When Sn on Si's site next to interstitial C in diamond cubic Si (Fd-3m) (charge -1, spin 1/2, about Cs symmetry, nucleus: Si with 1 C at 1.79 Å and 3 Si at 2.32 to 2.41 Å, 3.1 Å from the atom with the most spin) is calculated with PBEsol on HSE06 geometries (remark: probably depends on the cell's size), the net spin on the atom (in its Voronoi cell) is 0.011 electrons.
When a complex of a silicon-site vacancy and titanium at the silicon position in 4H-SiC (P63mc) (4H polytype, charge -3, spin 1/2, on the hexagonal site of Si and the quasi-cubic site of Si, about C1 symmetry, nucleus: Si with 4 C at 1.83 to 1.91 Å, 1.83 Å from the atom with the most spin, the lower in isotropic coupling's size of 2 such) is calculated with HSE06, the net spin on the atom (in its Voronoi cell) is 0.010 electrons, the net s spin on the atom (in its PAW sphere) is -0.003 electrons, the net p spin on the atom (in its PAW sphere) is -0.008 electrons and the net d spin on the atom (in its PAW sphere) is 0.011 electrons.
We ran r2SCAN on HSE06 geometries on a complex of a fluorine interstitial defect and a germanium-site vacancy in zinc-blende SiGe (an ordered alloy, charge -1, spin 1, about Cs symmetry, nucleus: Si with 1 F at 1.63 Å and 3 Si at 2.34 Å, part of the defect, 4.12 Å from the atom with the most spin) and found that its net spin on the atom (in its Voronoi cell) is 0.002 electrons.
When a complex of an oxygen-site vacancy and an oxygen-site vacancy in baddeleyite-type HfO2 (charge +1, spin 1/2, on the O site with 4 Hf at a mean 2.20 Å and the O site with 3 Hf at a mean 2.08 Å, about C1 symmetry, nucleus: Hf with 6 O at 2.03 to 2.23 Å, 5.19 Å from the atom with the most spin) is calculated with PBEsol on HSE06 geometries, the net spin on the atom (in its Voronoi cell) is 0.030 electrons.
When a nitrogen-site vacancy in beta-Si3N4 (P63/m) (charge -2, spin 1/2, on the N site with 3 Si at a mean 1.74 Å, about Cs symmetry, nucleus: Si with 4 N at 1.70 to 1.75 Å, 3.23 Å from the atom with the most spin) is calculated with PBEsol on HSE06 geometries, the net spin on the atom (in its Voronoi cell) is 0.019 electrons.
We ran PBEsol on HSE06 geometries on a vacancy of Si next to interstitial H in alpha-quartz SiO2 (P3221) (charge 0, spin 1/2, about C1 symmetry, nucleus: Si with 4 O at 1.60 to 1.61 Å, 4.09 Å from the atom with the most spin) and found that its net spin on the atom (in its Voronoi cell) is 0.000 electrons.
When N on O's site next to a vacancy of O in Si2N2O (Cmc21) (charge 0, spin 1/2, about Cs symmetry, nucleus: Si with 1 O at 1.63 Å and 3 N at 1.72 Å, 4.16 Å from the atom with the most spin, mean of 2 alike) is calculated with PBEsol on HSE06 geometries, the net spin on the atom (in its Voronoi cell) is 0.005 electrons.
When oxygen at the phosphorus position in zinc-blende InP (charge 0, spin 1/2, about Td symmetry, nucleus: In with 4 P at 2.56 to 2.58 Å, 6.38 Å from the atom with the most spin, mean of 12 alike) is calculated with r2SCAN on HSE06 geometries, the net spin on the atom (in its Voronoi cell) is 0.008 electrons.